Within HSE06, a (0001) slab of trigonal Na3InCl6 (12.4 Å thick layer) is found to have a surface energy of 0.09 J/m².
Within MACE-MPA-0 (machine-learned potential), Cd3SnTe4 (Pm-3m) is found to have a shear modulus (Hill average) of 20.15 GPa, a Young's modulus (Hill average) of 52.06 GPa, a highest zone-centre vibration of the computed cell of 89.24 cm⁻¹, an energy of mixing from SnTe and CdTe in the Fm-3m structure of -7.724 meV/atom, a Poisson's ratio (Hill average) of 0.291 and a longitudinal speed of sound in a polycrystal of 3.183 km/s.